Simulation summary

According to DFT-r2SCAN, cubic Ti7TaFe8 (space group Pm-3m, no. 221) has a shear modulus of 93 GPa and a Young's modulus of 231 GPa.
At the DFT-r2SCAN level, trigonal Mg6Ti8N7 (space group P-3m1, no. 164) shows a shear modulus of 80.5 GPa and a Young's modulus of 195 GPa.
According to DFT-r2SCAN, cubic MnCuGe (space group F-43m, no. 216) has a shear modulus of 42 GPa and a Young's modulus of 112 GPa.
At the DFT-r2SCAN level, monoclinic Mg3MoN4 (space group C2, no. 5) shows a shear modulus of 103 GPa and a Young's modulus of 252 GPa.
At the r2SCAN+rVV10 level, monoclinic BNO4 (space group P2_1, no. 4) shows a shear modulus of 7 GPa and a Young's modulus of 17 GPa.
According to r2SCAN+U, tetragonal NiSiBO4 (space group I-4, no. 82) has a shear modulus of 72 GPa and a Young's modulus of 183 GPa.
At the r2SCAN+U level, hexagonal Cu2FeSc4AlO10 (space group P-6m2, no. 187) shows a shear modulus of 56 GPa and a Young's modulus of 153 GPa.
According to DFT-r2SCAN, tetragonal PtHg (space group P4/n, no. 85) has a shear modulus of 29 GPa and a Young's modulus of 76 GPa.
According to DFT-r2SCAN, hexagonal MnAs (manganese arsenide) (space group P6_3/mmc, no. 194) has a shear modulus of 42 GPa and a Young's modulus of 107 GPa.
According to DFT-r2SCAN, orthorhombic Al2B3O7(OH) (space group Fmm2, no. 42) has a shear modulus of 175 GPa and a Young's modulus of 424 GPa.
At the r2SCAN+rVV10 level, tetragonal BaMgAsF (space group P4/nmm, no. 129) shows a shear modulus of 31 GPa and a Young's modulus of 77 GPa.
At the r2SCAN+U level, Ni2FeCrO5 (space group C2/m) shows a shear modulus of 78 GPa and a Young's modulus of 205 GPa.
According to DFT-r2SCAN, monoclinic CaSc2O4 (calcium scandate) (space group C2/m, no. 12) has a shear modulus of 74 GPa and a Young's modulus of 188 GPa.
According to r2SCAN+U+rVV10, orthorhombic CuPdO2 (space group Pmna, no. 53) has a shear modulus of 40 GPa and a Young's modulus of 111 GPa.
According to DFT-r2SCAN, hexagonal FeCo (space group P6_3/mmc, no. 194) has a shear modulus of 50 GPa and a Young's modulus of 138 GPa.
According to r2SCAN+U, BiMoO4 (space group Pna21) has a shear modulus of 51 GPa and a Young's modulus of 128 GPa.
At the r2SCAN+U level, Be3AlV2O8 (space group P21/m) shows a shear modulus of 123 GPa and a Young's modulus of 309 GPa.
According to DFT-r2SCAN, orthorhombic Cr2MnC (space group Pnma, no. 62) has a shear modulus of 143 GPa and a Young's modulus of 346 GPa.
At the DFT-r2SCAN level, SrCoN (space group Cmcm) shows a shear modulus of 32 GPa and a Young's modulus of 82 GPa.
At the r2SCAN+U level, cubic MnP2O7 (space group Pa-3, no. 205) shows a shear modulus of 54 GPa and a Young's modulus of 137 GPa.
According to DFT-r2SCAN, trigonal CaMgMnP2 (space group P3m1, no. 156) has a shear modulus of 45 GPa and a Young's modulus of 110 GPa.
At the DFT-r2SCAN level, monoclinic ZnBe2Si3N6 (space group C2, no. 5) shows a shear modulus of 161 GPa and a Young's modulus of 392 GPa.
According to DFT-r2SCAN, tetragonal Ag4TeO5 (space group I4/m, no. 87) has a shear modulus of 33 GPa and a Young's modulus of 90 GPa.
According to r2SCAN+U, triclinic TiTaO4 (space group P-1, no. 2) has a shear modulus of 106 GPa and a Young's modulus of 275 GPa.
According to DFT-r2SCAN, cubic Co2Pd3 (space group P4_132, no. 213) has a shear modulus of 59 GPa and a Young's modulus of 159 GPa.
At the DFT-r2SCAN level, LiMn2Pt2Ga (space group Pmmm) shows a shear modulus of 54 GPa and a Young's modulus of 141 GPa.
According to DFT-r2SCAN, rhombohedral NaSrI3 (space group R-3, no. 148) has a shear modulus of 6 GPa and a Young's modulus of 15 GPa.
At the DFT-r2SCAN level, V8Cr4CoNi3 (space group Cmmm) shows a shear modulus of 111 GPa and a Young's modulus of 278 GPa.
At the r2SCAN+rVV10 level, trigonal AgTiIO6 (space group P312, no. 149) shows a shear modulus of 28 GPa and a Young's modulus of 76 GPa.
According to DFT-r2SCAN, triclinic Be4Si2BPN8 (space group P1, no. 1) has a shear modulus of 205 GPa and a Young's modulus of 482 GPa.
At the DFT-r2SCAN level, Li4Be3O5 (space group Imm2) shows a shear modulus of 83 GPa and a Young's modulus of 207 GPa.
At the DFT-r2SCAN level, orthorhombic Ti5VCrBi (space group Pmm2, no. 25) shows a shear modulus of 57 GPa and a Young's modulus of 144 GPa.